When an m-Hf$_{0.5}$Zr$_{0.5}$O$_2$ (110) slab in vacuum (P21/c, 8 cation layers) (layered Hf/Zr ordering, 4 adsorbed H$_2$O per face, 38 Å² surface cell) is calculated with PBEsol on r2SCAN+rVV10 geometries (remark: not checked against measurements), the energy measured from the monoclinic (P21/c) bulk and a reservoir of free H$_2$O at 0 K is -209.5 meV per cation and the energy of the parent bulk crystal relative to the bulk monoclinic (P21/c) phase is 0.1 meV per cation.
We ran HSE06 on r2SCAN+rVV10 geometries on a free-standing (100) film of 6 cation layers cut from polar orthorhombic (Pca21) ZrO2 (polar axis c, with 4 H2O taken up on each face per 26 Å² cell) (remark: not checked against measurements) and found that its energy measured from the monoclinic (P21/c) bulk and a reservoir of free H$_2$O at 0 K is -120.3 meV per cation and its energy of the parent bulk crystal relative to the bulk monoclinic (P21/c) phase is 62.7 meV per cation.